First-principles data

Task: estimate the r²SCAN+U result for orthorhombic MgNiPt2O6 (Cmmm, orthorhombic).
Answer: static dielectric constant 11.3

Task: estimate the r²SCAN+U and HSE06 result for rhombohedral lanthanum orthoferrite (remark: has imaginary modes).
Answer: static dielectric constant 44.0

Q: What does r²SCAN and r²SCAN+rVV10 give for hexagonal LiMnO4·3H2O (P6_3mc, hexagonal)?
A: The static dielectric constant is 6.1.

Task: estimate the r²SCAN and HSE06 result for orthorhombic Gd5Y3O12 (I2_12_12_1, orthorhombic).
Answer: static dielectric constant 13.4

Task: estimate the r²SCAN and r²SCAN+rVV10 result for triclinic C14H8Ag2N8 (P-1, triclinic).
Answer: static dielectric constant 5.3

Q: What does r²SCAN and HSE06 give for triclinic NiSnOS (P-1, triclinic)?
A: The static dielectric constant is 25.7.

Task: estimate the r²SCAN result for monoclinic Na2ZnGe2S6 (Cc, monoclinic).
Answer: static dielectric constant 8.4

Q: What does r²SCAN+U and HSE06 give for FeCrTeO6 (P42nm)?
A: The static dielectric constant is 12.9.

Task: estimate the r²SCAN result for SrBi2O4 (I41).
Answer: static dielectric constant 18.7

Q: What does r²SCAN and r²SCAN+rVV10 give for ZnMoTeO6 (P21212)?
A: The static dielectric constant is 15.8.

Task: estimate the r²SCAN+U and HSE06 result for tetragonal Sr4Cr3O10 (I4/mmm, tetragonal).
Answer: static dielectric constant 30.8

Task: estimate the r²SCAN result for KAu(SO4)2 (C2/c).
Answer: static dielectric constant 6.0

Q: What does r²SCAN give for tetragonal double perovskite strontium zinc tungstate?
A: The static dielectric constant is 28.5.
As measured, Sr(Zn0.5W0.5)O3 (alloy, P21/c) has a static permittivity of 27.5 (ceramic, at 7.0 GHz).

Q: What does r²SCAN give for tetragonal GaZrSbO6 (P4_2nm, tetragonal)?
A: The static dielectric constant is 17.6.

Q: What does r²SCAN+U and HSE06 give for triclinic Zn2MnTaO6 (P1, triclinic)?
A: The static dielectric constant is 25.9.

Task: estimate the r²SCAN result for monoclinic Ga2TiO5 (P2_1, monoclinic).
Answer: static dielectric constant 18.4